DFT results

* CsSbTeO6 (P312): r2SCAN + SOC VB spin splitting 1 meV, spin splitting of the conduction band 0.00 meV
* barium calcium tungsten oxide (Ba2CaWO6) (I4/m): r2SCAN + SOC VB spin splitting 0.00 meV, valence-band spin-splitting coefficient α 0.00 eV Å, spin splitting of the conduction band 0.00 meV, CB spin-splitting coefficient α 0.00 eV Å
* BaGeTe2 (C2/c): r2SCAN + SOC VB spin splitting 0.00 meV, valence-band spin-splitting coefficient α 0.00 eV Å, spin splitting of the conduction band 0.00 meV, CB spin-splitting coefficient α 0.00 eV Å
* YLa2Cs3Te6 (C2/m): r2SCAN + SOC VB spin splitting 0.00 meV, valence-band spin-splitting coefficient α 0.00 eV Å, spin splitting of the conduction band 0.00 meV, CB spin-splitting coefficient α 0.00 eV Å
* boron trisulfide (B2S3) (R-3c): r2SCAN + SOC VB spin splitting 0.00 meV, valence-band spin-splitting coefficient α 0.00 eV Å, spin splitting of the conduction band 0.00 meV, CB spin-splitting coefficient α 0.00 eV Å
* Tl2SeS4 (C2/m): r2SCAN + SOC VB spin splitting 0.00 meV, valence-band spin-splitting coefficient α 0.00 eV Å, spin splitting of the conduction band 0.00 meV, CB spin-splitting coefficient α 0.00 eV Å
* C11H11F5O3S (P-1): r2SCAN + SOC VB spin splitting 0.00 meV, valence-band spin-splitting coefficient α 0.00 eV Å, spin splitting of the conduction band 0.00 meV, CB spin-splitting coefficient α 0.00 eV Å
* In2BaAs2 (P21/m): r2SCAN + SOC VB spin splitting 0.00 meV, valence-band spin-splitting coefficient α 0.00 eV Å, spin splitting of the conduction band 0.00 meV, CB spin-splitting coefficient α 0.00 eV Å
* Sc3Cu2CsSe6 (C2/m): r2SCAN + SOC VB spin splitting 0.00 meV, valence-band spin-splitting coefficient α 0.00 eV Å, spin splitting of the conduction band 0.00 meV, CB spin-splitting coefficient α 0.00 eV Å
* PtPd3Tl2S6 (P-3m1): r2SCAN + SOC VB spin splitting 0.00 meV, valence-band spin-splitting coefficient α 0.00 eV Å, spin splitting of the conduction band 0.00 meV, CB spin-splitting coefficient α 0.00 eV Å
* ε-Bi2O3 (Pccn): r2SCAN + SOC VB spin splitting 0.00 meV, valence-band spin-splitting coefficient α 0.00 eV Å, spin splitting of the conduction band 0.00 meV, CB spin-splitting coefficient α 0.00 eV Å
* PtAc2RaO5 (P4/mbm): r2SCAN + SOC VB spin splitting 0.00 meV, valence-band spin-splitting coefficient α 0.00 eV Å, spin splitting of the conduction band 0.00 meV, CB spin-splitting coefficient α 0.00 eV Å
* TiBi3SbO9 (P21): r2SCAN + SOC VB spin splitting 8 meV, spin splitting of the conduction band 30 meV, CB spin-splitting coefficient α 0.35 eV Å
* RbGaBr3 (P21/c): r2SCAN + SOC VB spin splitting 0.00 meV, valence-band spin-splitting coefficient α 0.00 eV Å, spin splitting of the conduction band 0.00 meV, CB spin-splitting coefficient α 0.00 eV Å
* FrSbTeO6 (Imma): r2SCAN + SOC VB spin splitting 0.00 meV, valence-band spin-splitting coefficient α 0.00 eV Å, spin splitting of the conduction band 0.00 meV, CB spin-splitting coefficient α 0.00 eV Å
* C12H18N4O (P-1): r2SCAN + SOC VB spin splitting 0.00 meV, valence-band spin-splitting coefficient α 0.00 eV Å, spin splitting of the conduction band 0.00 meV, CB spin-splitting coefficient α 0.00 eV Å